r2SCAN run on sapphire (Al2O3), Ir substitutional on Al, neutral finished: on-site force constant of Ir (softest direction) = 43.3 eV/Å², on-site force constant of Ir (intermediate direction) = 47.1 eV/Å², on-site force constant of Ir (stiffest direction) = 47.1 eV/Å²
rev-vdW-DF2 run on Al-terminated RuAl(100) surface with one Al atom at 5.8 Å depth replaced by Sn (remark: this method missed its lab check on pure metals) finished: substitution energy (Sn taken from solid α-Sn, Al returned to solid Al) = 1.34 eV
ωB97M-V//ωB97X-D3(BJ) run on gaseous B(vinyl), name: vinylboron finished: ground-state spin multiplicity = 1
optB88-vdW//rev-vdW-DF2 run on the reaction C6H6* → cyclo[CCHCHCHCHCH]* + H* on Si-terminated tetragonal WSi2(112) (remark: the same calculation in rev-vdW-DF2 missed its lab check) finished: activation barrier from the adsorbed reactant = 1.37 eV, energy of the transition state relative to the gas-phase reactant = 0.38 eV
HSE06 on r2SCAN geometries run on amorphous InGaZnO4, Zn atom (bonded to 4 O; 1.99 Å from the defect) at an O vacancy (charge +2; the missing O was bonded to 2 In and 1 Zn; nearest metals Zn at 2.0 Å, In at 2.1 Å, In at 2.3 Å, Zn at 2.7 Å and Zn at 3.1 Å) (remark: such values missed their lab check; a learned potential made the glass) finished: quadrupole coupling C_Q of ⁶⁷Zn = 25.6 MHz
r2SCAN run on additional ruthenium atom in an amorphous SiOCN matrix containing 11% hydrogen, charge +1, mean over cells' lowest sites (remark: the glass is a bond-switching model) finished: Bader charge of Ru = 0.21 e, net spin moment = 1.7 μB
r2SCAN+rVV10 run on hydrogenated amorphous silicon, with 10% H (modelled as H12Si108), reaction Si-Si + HF → Si-F + H-Si of one molecule with one Si-Si bond, at one 2.37 Å bond picked as typical, with the attacked Si bonded to 4 Si, and the leaving Si to 4 Si at angles of 90°, 96° and 116° to the bond, at the transition state (remark: a learned potential made the glass; the highest of 2 saddles) finished: Bader charge of the attacked Si = 0.13 e, Bader charge of the leaving Si = 0.12 e, Bader charge of the molecule's F = -0.77 e, Bader charge of the transferred H = -0.29 e
transition-state theory on ωB97M-V//r2SCAN+rVV10 run on a-HfO2 (6.7 OH/nm²), HfI4 adsorbed on a full inhibitor layer of butylphosphonic acid (bound by BuPO3H2 + OH* → PC4H10O3* + H2O; 3.3 per nm²), 1.19 nm² cell, gas at 10 Pa (remark: not checked against measurements; one patch of a glass that a learned potential made; with estimated vibrations) finished: log10 of the equilibrium fractional coverage by the intact molecule, ignoring reactions (250 °C) = -7.8
ωB97M-V/SMD//B3LYP-D4 with 12 explicit outer waters and a learned potential's vibrations run on aqueous conversion of [Hf(C2H5O2)(OH)3(H2O)] (octahedral, singlet, ligand bound by 1 alcohol O and 1 alcohol OH, protonated at coordinated alcohol O) to [Hf(C2H5O2)(OH)3(H2O)2] (octahedral, singlet, ligand bound by 1 alcohol O, protonated at alcohol O), balanced by liquid water; ligand, in any protonation state: ethylene glycol (remark: not checked against measurements; unsure by about 10 kJ/mol) finished: standard Gibbs energy change at 25 °C = 9.0 kJ/mol
r2SCAN+rVV10 run on one Pb atom on free-standing monolayer h-BN with a single B vacancy whose 3 rim atoms are replaced by O, where it lands finished: Bader charge of Pb = 0.06 e, Hirshfeld moment of Pb = 1.69 μB, net spin moment = 2 μB, shortest Pb-O distance = 3.00 Å
r2SCAN on r2SCAN+rVV10 geometries run on bare Rh(111) slab, C atom (in C4MoO4; bonded to O and Mo, and to 3 Rh of the surface) of reacted Mo(CO)6 (split into C4MoO4 (on Rh) and 2 × CO (on Rh)), coverage 1.01 per nm² (remark: other products may be lower) finished: Bader charge of C (ground state) = 0.65 e, Bader charge of C (with the core hole, counting its charge) = -0.08 e, adsorbate's gain of Bader electrons with the core hole (which overstates the charge transfer) = 1.22
harmonic transition-state theory on optB88-vdW//rev-vdW-DF2 run on reaction Ni(iPr-amd)2* → Ni(CH3CH(CH3)NC(CH2)NCH(CH3)CH3)(iPr-amd)* + H* on Ni/Si-terminated NiSi(111) precovered with 2.6 Si per nm², 1.54 nm² cell, iPr-amd: N,N'-diisopropylacetamidinate (remark: the same calculation in rev-vdW-DF2 missed its lab check on clean surfaces' barriers; may be too fast, as any rise to the separated fragments isn't counted) finished: log10 of the reaction probability per collision from the gas (300 °C) = 0.0
rev-vdW-DF2//r2SCAN+rVV10 run on clean TiN(100), reaction MoF6 → MoF6* (between the inhibitors) at a full inhibitor layer of aniline (bound by aniline → C6H6N* + ½ H2; 4.5 per nm²), less one molecule per cell,, 1.78 nm² cell (remark: not checked against measurements; the top may be a constrained point on the way into the layer) finished: transition-state energy (relative to the separated reactants) = -1.03 eV
PBEsol run on AlCuPt2 in P4/mmm, #123, r2SCAN structure finished: mean Fermi velocity = 7.21 ×10⁵ m/s
RPBE//rev-vdW-DF2 run on CH3C(CH2)NCCH2(ads) on NiSi2(111) with Si termination (remark: the same calculation in rev-vdW-DF2 missed its lab check on binding energies) finished: harmonic free energy of adsorption at 10 Pa (200 °C) = 0.36 eV, harmonic free energy of adsorption at 10 Pa (300 °C) = 0.68 eV, harmonic free energy of adsorption at 10 Pa (400 °C) = 0.99 eV
r2SCAN run on tetragonal SrTiO3 in I4/mcm, vacancy of O next to a vacancy of Sr, charge 0, on the O site with 2 Ti at 1.96 Å and 4 Sr at 2.67 to 2.85 Å, atom: O with 2 Ti at 1.91 to 1.96 Å and 3 Sr at 2.74 to 2.81 Å, 2.8 Å from the defect finished: Bader charge of O (ground state) = -1.27 e, change in the Bader charge of O (from the perfect crystal) = 0.04 e